With PBEsol on HSE06 geometries, we obtain for a Re$_{Si}$ center in β-Si$_3$N$_4$ (charge +1, spin 1, about Cs symmetry, nucleus: Si with 4 N at 1.71 to 1.74 Å, 3.01 Å from the atom with the most spin, mean of 2 alike) a net spin on the atom (in its Voronoi cell) of 0.018 electrons.
With hybrid DFT (HSE06), we obtain for Rh on In's site in bixbyite In2O3 (Ia-3) (charge +2, spin 1, on the In site with 6 O at a mean 2.18 Å, about Ci symmetry, nucleus: O with 4 In at 2.10 to 2.29 Å, 3.99 Å from the atom with the most spin, mean of 2 alike) a net p spin on the atom (in its PAW sphere) of 0.028 electrons.
Calculations on the homogeneous gas reaction in which GaH(C$_2$H$_5$)$_2$ and AlH$_3$ swap ligands to yield GaH$_2$(C$_2$H$_5$) and AlH$_2$(C$_2$H$_5$) with ωB97M-V//ωB97X-D3(BJ) (remark: not checked against measurements) yield a reaction enthalpy at 298 K of -9.3 kJ/mol, a Gibbs energy of reaction at 100 °C and 1 bar of -20.1 kJ/mol, a Gibbs energy of reaction at 200 °C and 1 bar of -23.5 kJ/mol, a Gibbs energy of reaction at 300 °C and 1 bar of -27.0 kJ/mol and a Gibbs energy of reaction at 400 °C and 1 bar of -30.6 kJ/mol.
Calculations on an In atom (bonded to 5 O and 1 H; to 6 O without the defect; 2.04 Å from the defect) at an O vacancy holding one H (charge +1; as H on metal; the missing O was bonded to 3 In and 1 Zn; nearest metals In at 2.2 Å, In at 2.3 Å, Zn at 2.5 Å, In at 2.6 Å and Ga at 3.3 Å) in In-Ga-Zn oxide (amorphous, 4:1:1 metal atomic ratio) with DFT (r2SCAN) (remark: not checked against measurements; a learned potential made the glass; without the cell's charged background, about 0.2 eV higher per unit of positive charge; with the core hole its sign may differ) yield an initial-state In 1s binding-energy shift (relative to its element's mean in the defect-free film) of -0.01 eV and an initial-state In 1s binding-energy shift (relative to the same atom without the defect) of 0.44 eV.
Calculations on VCl$_4$ + HN(CH$_3$)$_2$ → V(N(CH$_3$)$_2$)Cl$_3$ + HCl (protonolysis, gas phase) with ωB97X-D3(BJ) yield an activation entropy at 298 K and 1 bar (from separated reactants, doublet path) of -156.5 J/(mol K) and a zero-point contribution to the activation enthalpy (from separated reactants, doublet path) of -12.1 kJ/mol.
Calculations on tetragonal ZrO$_2$:La,Ta (P42/nmc, 6.25% La and 6.25% Ta relative to all cations) (clamped to the polar phase's (001) plane at 0% biaxial strain, in its own lowest orientation, one quasi-random Zr28La2Ta2O64 cell) with HSE06 on r2SCAN+rVV10 geometries (remark: not checked against measurements) yield a highest filled level relative to the polar Pca21 film's (aligned at the anions) of -0.16 eV and a lowest empty level relative to the polar Pca21 film's (aligned at the anions) of 0.15 eV.
Calculations on a single Ge adatom on Pd(111) with DFT-PBEsol yield a distance to the nearest Pd atom (at the easiest hop's saddle) of 2.32 Å, a height above the clean surface's outermost atom (at the easiest hop's saddle) of 1.74 Å, a Bader charge (at the easiest hop's saddle) of 0.54 e and a magnitude of its Hirshfeld spin moment (at the easiest hop's saddle) of 0.00 μB.
Calculations on N diffusion along the Σ17 (410)[001] symmetric tilt grain boundary in fcc Cu with DFT-PBEsol (remark: the same calculation in r2SCAN missed its lab check) yield a migration barrier of the interstitial N (along [001]) of 0.59 eV and a migration barrier of the interstitial N (along [1-40]) of 1.47 eV.
Calculations on an O atom (bonded to 2 In and 1 Ga; 2.83 Å from the defect) at an O vacancy with two H 3.6 and 3.9 Å away (charge +2; as one H on metal and a hydroxyl; the missing O was bonded to 1 In and 3 Zn; the metals nearest to the vacant site are Zn at 1.7 Å, Zn at 2.2 Å, Zn at 2.2 Å, In at 2.5 Å and Zn at 3.0 Å) in In-Ga-Zn oxide (amorphous, 2:1:3 metal atomic ratio) with DFT (r2SCAN) (remark: such values missed their lab check; a learned potential made the glass) yield a quadrupole coupling C_Q of ¹⁷O of 2.99 MHz and a field-gradient asymmetry η of 0.69.
With rev-vdW-DF2, we obtain for adsorbed CHCHCCH splitting into adsorbed CHCCH and CH on tetragonal MoSi$_2$(110) with Mo/Si termination (remark: this method missed its lab check) an activation barrier from the adsorbed reactant of 1.51 eV.
Calculations on self-trapped holes (a peroxide at charge +2) in amorphous In-Zn oxide (In:Zn = 5:1) with DD-PBE0 (remark: a learned potential made the glass; not checked against measurements, and a related check on crystals missed) yield a standard deviation over sites at the top of the valence band of the transition level (+2/0) of 0.26 eV and a standard deviation over sites at the top of the valence band of the transition level above valence band (+2/0) of 0.28 eV.
With hybrid DFT (HSE06), we obtain for an O vacancy with 2 Al in place of 2 Hf beside it near the interface of monoclinic HfO2(001) on amorphous SiO2 (0.7 Å into the monoclinic HfO2 from interface 1) (remark: one site in one model; involves a charge at which the stack's own anions bond to each other; this method missed its lab check) a transition level above valence band of monoclinic HfO2 (+2/0) of 1.30 eV.
Calculations on an O atom (bonded to 2 Ga; 3.11 Å from the defect) at interstitial H (charge -1; as a hydroxyl; nearest metals Ga at 2.6 Å, In at 2.7 Å, Ga at 2.8 Å, Ga at 3.1 Å and Ga at 3.2 Å) in amorphous In-Ga oxide (In:Ga = 1:5) with DFT (r2SCAN) (remark: not checked against measurements; a learned potential made the glass; metals trap two of the electrons, and in HSE06 such forms are almost never as stable as charge +1; includes a lasting rearrangement of the glass; without the cell's charged background, about 0.2 eV higher per unit of positive charge; with the core hole its sign may differ) yield an initial-state O 1s binding-energy shift (relative to its element's mean in the defect-free film) of -0.74 eV and an initial-state O 1s binding-energy shift (relative to the same atom without the defect) of -0.26 eV.
Calculations on an O atom (bonded to 2 In and 2 Zn; 3.19 Å from the defect) at interstitial H (charge -1; as a hydroxyl; nearest metals Zn at 2.5 Å, In at 2.8 Å, Zn at 2.9 Å, Zn at 3.1 Å and In at 3.1 Å) in amorphous indium zinc oxide with an atomic In:Zn ratio of 1:2 with DFT (r2SCAN) (remark: such values missed their lab check; a learned potential made the glass; it may ionize in a larger cell; metals trap two of the electrons, and in HSE06 such forms are almost never as stable as charge +1) yield a quadrupole coupling C_Q of ¹⁷O of 2.18 MHz and a field-gradient asymmetry η of 0.76.
With PBEsol on HSE06 geometries, we obtain for Li on Ga's site next to Zr on Ga's site in beta-Ga2O3 (C2/m) (charge 0, spin 1/2, on the Ga site with 4 O at a mean 1.84 Å and the Ga site with 6 O at a mean 2.00 Å, about C1 symmetry, nucleus: Zr with 6 O at 1.92 to 2.29 Å, part of the defect, 4.48 Å from the atom with the most spin) (remark: the isotropic part is numerically unsure by about 3 MHz; the isotropic part lacks core polarization) an isotropic ⁹¹Zr hyperfine coupling a of -0.36 MHz.
Calculations on a Mo atom (bonded to 1 Si at 2.50 Å and 12 Mo at 2.68 to 3.14 Å; bonded to the added Si; 2.3 Å into the electrode from the electrode's outer plane) at Si on Mo's site (0.3 Å into the electrode from the electrode's outer plane) in a stack of amorphous Al$_2$O$_3$ sandwiched between Mo(110) electrodes with 6.2 additional O atoms/nm² with LAK ΔSCF on r2SCAN geometries (remark: atoms' shifts narrowly missed their lab check; one small model of the interface; the stack has a lower, rebuilt form) yield a core-level Mo 3d binding-energy shift (relative to the same atom without the defect) of -0.17 eV.
Calculations on an H atom (neighbours Zn at 1.62 Å (which has 3 O), Zn at 1.66 Å (3 O); nearest O at 2.45 and 2.49 Å) at an O vacancy with one H 3.0 Å away (charge -1; as H on metal; the missing O was bonded to 1 In and 3 Zn; the metals nearest to the vacant site are Zn at 1.4 Å, Zn at 1.5 Å, In at 2.1 Å, Zn at 2.5 Å and Zn at 3.2 Å) in amorphous indium zinc oxide with an atomic In:Zn ratio of 1:3 with DFT (r2SCAN) (remark: such values missed their lab check, which had only other elements; a learned potential made the glass; it may ionize in a larger cell; metals trap two of the electrons, and in HSE06 such forms are almost never as stable as charge +1; the sign means little, as η is near 1) yield a quadrupole coupling C_Q of ²H of 0.054 MHz and a field-gradient asymmetry η of 0.96.
With r2SCAN+rVV10 with HSE06 band edges, we obtain for a Cr$_{i}$ center in ordered Mg$_{0.75}$Cd$_{0.25}$Te (P-43m) (an ordered alloy) (remark: a lower state may be missing; a further charge may be stable) a highest stable charge of 2 e and a lowest stable charge of 0.00 e.
With DFT (r2SCAN), we obtain for interstitial Be (Be$_{i}$) diffusion in zincblende ZnS (F-43m) (path: the lowest for long-range travel, charge +2) (remark: not checked against measurements) a migration barrier at a hydrostatic volume change of -1.5% of 1.304 eV, a migration barrier at a hydrostatic volume change of +1.5% of 1.286 eV, a migration barrier at -2% biaxial strain in the (001) plane in the most favourable orientation of 1.267 eV, a migration barrier at +2% biaxial strain in the (001) plane in the most favourable orientation of 1.257 eV, a migration barrier at -1% strain under uniaxial stress along [110] in the most favourable orientation of 1.277 eV and a migration barrier at +1% strain under uniaxial stress along [110] in the most favourable orientation of 1.268 eV.
With RPBE on rescaled r2SCAN geometries, we obtain for an isolated [100] nanowire with a diameter of 1.32 nm, made of ZrSi$_2$ (Cmcm) (30 atoms per repeat, as Zr10Si20) (remark: partly reconstructed from the ideal cut) a density of states at the Fermi level of 0.404 states/(eV atom).
With r2SCAN+rVV10, we obtain for the ligand transfer F* + HCOOH → HCOO* + HF, which hands HCOO to a top Al atom (originally bonded to 2 O and 2 F) on amorphous Al$_2$O$_3$ surface with an F coverage of 7.2 nm⁻² (1.11 nm² cell) (remark: one patch of a glass that a learned potential made; the surface is metastable, as it has a lower form) a zero-point correction to the adsorption energy before reaction of 0.07 eV.
Calculations on an O atom (bonded to 1 In and 2 Ga at 1.83 to 2.36 Å) in amorphous In-Ga oxide (In:Ga = 1:2) (defect-free, quenched sample 3) with DFT (r2SCAN) (remark: such values missed their lab check; a learned potential made the glass) yield a quadrupole coupling C_Q of ¹⁷O of 5.19 MHz and a field-gradient asymmetry η of 0.68.
With optB88-vdW on rev-vdW-DF2 geometries, we obtain for an ordered monolayer of the amine C10H6F17N (R-NH2 → RNH2*, R = 1H,1H,2H,2H-perfluorodecyl) on bare WC(0001), ending in W (3.42 molecules per nm², 1 per cell) (remark: this kind of calculation missed its lab check; such changes were mostly too negative; noisy by about 0.05 eV) a change in work function on coating of -1.33 eV.
Calculations on interstitial Cu at the Te core of the Frank partial of interstitial type in CdTe (F-43m) (Burgers vector 1/3⟨111⟩, line along ⟨110⟩, fault plane (111), lowest core structure found, one defect per 18.5 Å of line) with HSE06 on r2SCAN geometries (remark: not checked against measurements; includes the potential of a charged line, which depends on the cell) yield a transition level above the bulk valence band (+1/-1, at the core) of 1.02 eV.
With HISS, we obtain for O-vacancy defect near the interface of an amorphous La$_2$O$_3$ film on amorphous SiO$_2$ (4.9 Å into the amorphous La2O3 from interface 1, at a site bonded to 4 La) (remark: one site in one model; the glass itself may hold the carrier; includes a wider rearrangement of the stack; the carrier is trapped on other atoms nearby; not converged with the cell's size; the same calculation in HSE06 missed its lab check) a transition level above valence band of amorphous La2O3 (0/-1) of 4.83 eV and a transition level above valence band of amorphous La2O3 (-1/-2) of 5.06 eV.
With PBEsol on rescaled r2SCAN geometries, we obtain for a freestanding 0.47 nm (110) film of TaC (Fm-3m) (3 atomic layers, 300 K, current along [001]) (remark: not checked against measurements) a ballistic conductance per width (Fermi level shifted by -0.2 eV) of 4.55 G₀/nm, a ballistic conductance per width (Fermi level shifted by -0.1 eV) of 4.12 G₀/nm, a ballistic conductance per width (Fermi level shifted by +0.1 eV) of 3.75 G₀/nm and a ballistic conductance per width (Fermi level shifted by +0.2 eV) of 3.66 G₀/nm.
With r2SCAN + T-matrix and Boltzmann transport, we obtain for a Fe$_{i}$ center in hexagonal GaN (charge +1, 3 unpaired electrons, no free-carrier scattering, averaged over directions) (remark: this method missed its lab check on dopants that give free carriers; the defect's scattering is probably a little low; leaves out scattering by the defect's spin or reorientation) a lattice thermal conductivity at 300 K (1e17 defects/cm³) of 240 W/(m K), a lattice thermal conductivity at 300 K (1e18 defects/cm³) of 235 W/(m K), a lattice thermal conductivity at 300 K (1e19 defects/cm³) of 198 W/(m K), a lattice thermal conductivity at 300 K (1e20 defects/cm³) of 103 W/(m K) and a lattice thermal conductivity at 300 K (1e21 defects/cm³) of 36.4 W/(m K).
Calculations on the oxygen vacancy with an added fluorine atom near the interface of SiO$_2$ deposited on the polar faces of GaN (1.4 Å into the amorphous SiO2 from interface 2, the N face, (000-1), of GaN against SiO2) with HISS (remark: one site in one model; not checked against measurements) yield a binding energy (positive if bound) relative to a free F atom (charge +1 before and after) of 6.55 eV and a binding energy (positive if bound) relative to a free F atom (charge 0 before and after) of 3.78 eV.
With optB88-vdW//rev-vdW-DF2, we obtain for the reaction Ni(iPr-amd)* → Ni(CH3CH(CH3)NC(CH3)NC(CH3)CH3)* + H* on Al-terminated Ni2Al3(10-11) (iPr-amd: N,N'-diisopropylacetamidinate) (remark: the same calculation in rev-vdW-DF2 missed its lab check; the barrier may be too low, as DFT didn't follow the whole path) an activation barrier from the adsorbed reactant of 1.63 eV.
Calculations on an In atom (neighbours O at 2.11, 2.15, 2.23, 2.23, 2.29 and 2.36 Å; nearest metal Ga at 3.15 Å; 3.82 Å from the defect) at an O vacancy (charge +2; the missing O was bonded to 1 In, 1 Ga and 1 Zn; nearest metals Ga at 1.9 Å, Zn at 2.0 Å, In at 2.6 Å, Ga at 3.3 Å and Ga at 3.3 Å) in In-Ga-Zn oxide (amorphous, 2:1:2 metal atomic ratio) with LAK ΔSCF on r2SCAN geometries (remark: not checked against measurements; a learned potential made the glass; includes a lasting rearrangement of the glass; without the cell's charged background, about 0.2 eV higher per unit of positive charge) yield a core-level In 3d binding-energy shift (relative to its element's mean in the defect-free film) of 0.41 eV.
With PBEsol on rescaled r2SCAN geometries, we obtain for a free-standing 0.98 nm diameter [100] nanowire of PtSi (Pnma) (28 atoms per repeat, as Pt14Si14) (remark: not checked against measurements; partly reconstructed from the ideal cut) an excess energy over the bulk crystal (0 K) of 0.611 eV/atom and an excess energy per nominal surface area (0 K) of 1.60 J/m².
Calculations on Be on Al's site next to a vacancy of N in wurtzite AlN (P63mc) (charge +1, spin 1/2, about Cs symmetry, nucleus: Al with 4 N at 1.88 to 1.91 Å, 3.11 Å from the atom with the most spin) with r2SCAN on HSE06 geometries (remark: the isotropic part lacks core polarization) yield an isotropic ²⁷Al hyperfine coupling a of 7.55 MHz and an axial ²⁷Al hyperfine coupling b (A∥ = a + 2b) of 0.30 MHz.